a (110) superlattice of rock-salt MgO and BeO, 7 and 1 cation planes in turn, stress-free, space group Pm, pseudocubic axes a ≤ b
functional: PBEsol on r2SCAN+rVV10 geometries
remark: not checked against measurements
a-axis Born effective charge averaged over the Mg atoms: 1.97 e
average Born effective charge of Mg along the b axis: 1.97 e
mean magnesium Born dynamical charge along c: 1.98 e
a-axis Born effective charge averaged over the Be atoms: 1.85 e
average Born effective charge of Be along the b axis: 1.85 e
mean beryllium Born dynamical charge along c: 1.73 e

Be-doped rock-salt MgO (1 Be replacing Mg in 16 formula units), equilibrium R3m lattice, pseudocubic axes a, b, c from shortest to longest
functional: PBEsol on r2SCAN+rVV10 geometries
remark: not checked against measurements
a-axis Born effective charge averaged over the Mg atoms: 1.96 e
average Born effective charge of Mg along the b axis: 1.96 e
mean magnesium Born dynamical charge along c: 1.96 e
a-axis Born effective charge averaged over the Be atoms: 2.04 e
average Born effective charge of Be along the b axis: 2.04 e
mean beryllium Born dynamical charge along c: 2.04 e

B1-MgO/B1-CaO (110) superlattice, 2 and 2 cation planes in turn, stress-free, space group Pmmn, pseudocubic axes a ≤ b
functional: PBEsol on r2SCAN+rVV10 geometries
remark: not checked against measurements
a-axis Born effective charge averaged over the Mg atoms: 2.07 e
average Born effective charge of Mg along the b axis: 2.07 e
mean magnesium Born dynamical charge along c: 2.05 e
a-axis Born effective charge averaged over the Ca atoms: 2.31 e
average Born effective charge of Ca along the b axis: 2.31 e
mean calcium Born dynamical charge along c: 2.41 e